Calculated properties

compound, symmetry, theory, formation energy [eV per atom]
ZrSnGe2O7, "C2, no. 5", r2SCAN, -2.19
RaUS3, "Pnma, no. 62", r2SCAN+rVV10, -2.08
V4GaAl, "P4/mmm, no. 123", r2SCAN, -0.24
Fr2BaAm2O7, "I4/mmm, no. 139", r2SCAN, -2.51
La4Ge2Sb, "I-42d, no. 122", r2SCAN, -1.09
CaCuGa2, R-3m, r2SCAN, -0.39
Ta2NiAu, P4mm, r2SCAN, -0.16
Ba2Mg4In3Sn, "P-4m2, no. 115", r2SCAN, -0.40